Calculated properties

Formula & System & Theory & Result \\
\hline
two-atom system of uncharged Kr and Ta in free space & lowest electronic state found & scalar-relativistic r2SCAN & energy difference ΔE between the second-lowest and lowest electronic configurations found at a separation of 0.9 Å 0.94 eV; energy difference ΔE between the second-lowest and lowest electronic configurations found at a separation of 1 Å 0.07 eV; energy difference ΔE between the second-lowest and lowest electronic configurations found at a separation of 1.2 Å 0.98 eV; energy difference ΔE between the second-lowest and lowest electronic configurations found at a separation of 1.3 Å 0.35 eV; energy difference ΔE between the second-lowest and lowest electronic configurations found at a separation of 1.4 Å 0.16 eV; energy difference ΔE between the second-lowest and lowest electronic configurations found at a separation of 1.5 Å 0.56 eV \\
two-atom system of uncharged B and Cr in free space & lowest electronic state found & scalar-relativistic r2SCAN & energy difference ΔE between the second-lowest and lowest electronic configurations found at a separation of 0.1 Å 0.23 eV; energy difference ΔE between the second-lowest and lowest electronic configurations found at a separation of 0.125 Å 0.50 eV; energy difference ΔE between the second-lowest and lowest electronic configurations found at a separation of 0.15 Å 0.95 eV; energy difference ΔE between the second-lowest and lowest electronic configurations found at a separation of 0.5 Å 0.76 eV; energy difference ΔE between the second-lowest and lowest electronic configurations found at a separation of 0.6 Å 0.13 eV; energy difference ΔE between the second-lowest and lowest electronic configurations found at a separation of 0.7 Å 0.58 eV \\
two-atom system of uncharged Br and Tc in free space & lowest electronic state found & scalar-relativistic r2SCAN & energy difference ΔE between the second-lowest and lowest electronic configurations found at a separation of 0.3 Å 0.35 eV; energy difference ΔE between the second-lowest and lowest electronic configurations found at a separation of 0.5 Å 0.11 eV; energy difference ΔE between the second-lowest and lowest electronic configurations found at a separation of 0.6 Å 0.86 eV; energy difference ΔE between the second-lowest and lowest electronic configurations found at a separation of 0.7 Å 0.84 eV; energy difference ΔE between the second-lowest and lowest electronic configurations found at a separation of 0.8 Å 0.45 eV; energy difference ΔE between the second-lowest and lowest electronic configurations found at a separation of 0.9 Å 0.28 eV \\
two-atom system of uncharged Sc and Ag in free space & lowest electronic state found & scalar-relativistic r2SCAN & energy difference ΔE between the second-lowest and lowest electronic configurations found at a separation of 1.3 Å 0.07 eV; energy difference ΔE between the second-lowest and lowest electronic configurations found at a separation of 1.4 Å 0.06 eV; energy difference ΔE between the second-lowest and lowest electronic configurations found at a separation of 1.5 Å 0.14 eV; energy difference ΔE between the second-lowest and lowest electronic configurations found at a separation of 1.6 Å 0.25 eV; energy difference ΔE between the second-lowest and lowest electronic configurations found at a separation of 1.8 Å 0.27 eV; energy difference ΔE between the second-lowest and lowest electronic configurations found at a separation of 2 Å 0.20 eV \\
two-atom system of uncharged Rh and Hf in free space & lowest electronic state found & scalar-relativistic r2SCAN & energy difference ΔE between the second-lowest and lowest electronic configurations found at a separation of 0.9 Å 0.05 eV; energy difference ΔE between the second-lowest and lowest electronic configurations found at a separation of 1 Å 0.30 eV; energy difference ΔE between the second-lowest and lowest electronic configurations found at a separation of 1.1 Å 0.33 eV; energy difference ΔE between the second-lowest and lowest electronic configurations found at a separation of 1.2 Å 0.15 eV; energy difference ΔE between the second-lowest and lowest electronic configurations found at a separation of 1.3 Å 0.07 eV; energy difference ΔE between the second-lowest and lowest electronic configurations found at a separation of 1.4 Å 0.31 eV \\
two-atom system of uncharged Pt and Pb in free space & lowest electronic state found & scalar-relativistic r2SCAN & energy difference ΔE between the second-lowest and lowest electronic configurations found at a separation of 1.4 Å 0.25 eV; energy difference ΔE between the second-lowest and lowest electronic configurations found at a separation of 1.5 Å 0.08 eV; energy difference ΔE between the second-lowest and lowest electronic configurations found at a separation of 1.6 Å 0.67 eV \\
pair of neutral Ge atoms in vacuum & lowest electronic state found & scalar-relativistic r2SCAN & energy difference ΔE between the second-lowest and lowest electronic configurations found at a separation of 0.25 Å 0.96 eV; energy difference ΔE between the second-lowest and lowest electronic configurations found at a separation of 0.45 Å 0.40 eV; energy difference ΔE between the second-lowest and lowest electronic configurations found at a separation of 0.5 Å 0.10 eV; energy difference ΔE between the second-lowest and lowest electronic configurations found at a separation of 0.6 Å 0.93 eV; energy difference ΔE between the second-lowest and lowest electronic configurations found at a separation of 1.6 Å 0.88 eV; energy difference ΔE between the second-lowest and lowest electronic configurations found at a separation of 1.8 Å 0.06 eV \\
two-atom system of uncharged Sc and Lu in free space & lowest electronic state found & scalar-relativistic r2SCAN & energy difference ΔE between the second-lowest and lowest electronic configurations found at a separation of 0.3 Å 0.56 eV; energy difference ΔE between the second-lowest and lowest electronic configurations found at a separation of 0.35 Å 0.14 eV; energy difference ΔE between the second-lowest and lowest electronic configurations found at a separation of 0.5 Å 0.97 eV; energy difference ΔE between the second-lowest and lowest electronic configurations found at a separation of 0.6 Å 0.81 eV; energy difference ΔE between the second-lowest and lowest electronic configurations found at a separation of 0.7 Å 0.83 eV; energy difference ΔE between the second-lowest and lowest electronic configurations found at a separation of 0.8 Å 0.37 eV \\
two-atom system of uncharged Mg and Au in free space & lowest electronic state found & scalar-relativistic r2SCAN & energy difference ΔE between the second-lowest and lowest electronic configurations found at a separation of 0.7 Å 0.31 eV; energy difference ΔE between the second-lowest and lowest electronic configurations found at a separation of 0.8 Å 0.95 eV; energy difference ΔE between the second-lowest and lowest electronic configurations found at a separation of 1 Å 0.21 eV; energy difference ΔE between the second-lowest and lowest electronic configurations found at a separation of 1.1 Å 0.20 eV; energy difference ΔE between the second-lowest and lowest electronic configurations found at a separation of 1.2 Å 0.54 eV; energy difference ΔE between the second-lowest and lowest electronic configurations found at a separation of 1.3 Å 0.85 eV \\
two-atom system of uncharged Mo and Au in free space & lowest electronic state found & scalar-relativistic r2SCAN & energy difference ΔE between the second-lowest and lowest electronic configurations found at a separation of 0.8 Å 0.33 eV; energy difference ΔE between the second-lowest and lowest electronic configurations found at a separation of 0.9 Å 0.42 eV; energy difference ΔE between the second-lowest and lowest electronic configurations found at a separation of 1 Å 0.11 eV; energy difference ΔE between the second-lowest and lowest electronic configurations found at a separation of 1.1 Å 0.15 eV; energy difference ΔE between the second-lowest and lowest electronic configurations found at a separation of 1.2 Å 0.22 eV; energy difference ΔE between the second-lowest and lowest electronic configurations found at a separation of 1.3 Å 0.02 eV \\
two-atom system of uncharged Na and Ta in free space & lowest electronic state found & scalar-relativistic r2SCAN & energy difference ΔE between the second-lowest and lowest electronic configurations found at a separation of 0.7 Å 0.82 eV; energy difference ΔE between the second-lowest and lowest electronic configurations found at a separation of 1 Å 0.87 eV; energy difference ΔE between the second-lowest and lowest electronic configurations found at a separation of 1.1 Å 0.08 eV; energy difference ΔE between the second-lowest and lowest electronic configurations found at a separation of 1.2 Å 0.70 eV; energy difference ΔE between the second-lowest and lowest electronic configurations found at a separation of 1.6 Å 0.88 eV; energy difference ΔE between the second-lowest and lowest electronic configurations found at a separation of 1.8 Å 0.45 eV \\
two-atom system of uncharged Xe and La in free space & lowest electronic state found & scalar-relativistic r2SCAN & energy difference ΔE between the second-lowest and lowest electronic configurations found at a separation of 1 Å 0.73 eV; energy difference ΔE between the second-lowest and lowest electronic configurations found at a separation of 1.1 Å 0.54 eV; energy difference ΔE between the second-lowest and lowest electronic configurations found at a separation of 1.2 Å 0.19 eV; energy difference ΔE between the second-lowest and lowest electronic configurations found at a separation of 1.3 Å 0.05 eV; energy difference ΔE between the second-lowest and lowest electronic configurations found at a separation of 1.4 Å 0.17 eV; energy difference ΔE between the second-lowest and lowest electronic configurations found at a separation of 1.5 Å 0.30 eV \\
two-atom system of uncharged Sc and Sb in free space & lowest electronic state found & scalar-relativistic r2SCAN & energy difference ΔE between the second-lowest and lowest electronic configurations found at a separation of 1 Å 0.93 eV; energy difference ΔE between the second-lowest and lowest electronic configurations found at a separation of 1.1 Å 0.85 eV; energy difference ΔE between the second-lowest and lowest electronic configurations found at a separation of 1.2 Å 0.43 eV; energy difference ΔE between the second-lowest and lowest electronic configurations found at a separation of 1.3 Å 0.47 eV; energy difference ΔE between the second-lowest and lowest electronic configurations found at a separation of 1.4 Å 0.51 eV; energy difference ΔE between the second-lowest and lowest electronic configurations found at a separation of 1.5 Å 0.40 eV \\
two-atom system of uncharged H and B in free space & lowest electronic state found & scalar-relativistic r2SCAN & energy difference ΔE between the second-lowest and lowest electronic configurations found at a separation of 0.05 Å 0.21 eV; energy difference ΔE between the second-lowest and lowest electronic configurations found at a separation of 0.07 Å 0.42 eV; energy difference ΔE between the second-lowest and lowest electronic configurations found at a separation of 0.1 Å 0.85 eV; energy difference ΔE between the second-lowest and lowest electronic configurations found at a separation of 0.15 Å 0.82 eV; energy difference ΔE between the second-lowest and lowest electronic configurations found at a separation of 0.2 Å 0.14 eV; energy difference ΔE between the second-lowest and lowest electronic configurations found at a separation of 0.25 Å 0.24 eV \\
two-atom system of uncharged Y and Xe in free space & lowest electronic state found & scalar-relativistic r2SCAN & energy difference ΔE between the second-lowest and lowest electronic configurations found at a separation of 1.4 Å 0.61 eV; energy difference ΔE between the second-lowest and lowest electronic configurations found at a separation of 1.5 Å 0.39 eV; energy difference ΔE between the second-lowest and lowest electronic configurations found at a separation of 1.6 Å 0.13 eV; energy difference ΔE between the second-lowest and lowest electronic configurations found at a separation of 1.8 Å 0.44 eV; energy difference ΔE between the second-lowest and lowest electronic configurations found at a separation of 2 Å 0.10 eV; energy difference ΔE between the second-lowest and lowest electronic configurations found at a separation of 2.2 Å 0.05 eV \\
two-atom system of uncharged Br and Sn in free space & lowest electronic state found & scalar-relativistic r2SCAN & energy difference ΔE between the second-lowest and lowest electronic configurations found at a separation of 0.8 Å 0.40 eV \\